DFT results

When MgSnTe (magnesium tin telluride) (F-43m, cubic) is calculated with PET-MAD-S 1.6 (machine-learned potential), the enthalpy of formation is 0.2 eV atom⁻¹.
We ran PET-OMAD-S (machine-learned potential) on Ga6AlP3As4 (R3m) and found that its enthalpy of formation is -0.4 eV atom⁻¹.
When AlGa3Sb3As (Cm, monoclinic) is calculated with PET-OMAD-S (machine-learned potential), the enthalpy of formation is -0.2 eV atom⁻¹.
When NaGaGe (P63/mmc) is calculated with SevenNet-l3i5 (machine-learned potential), the enthalpy of formation is -0.2 eV atom⁻¹.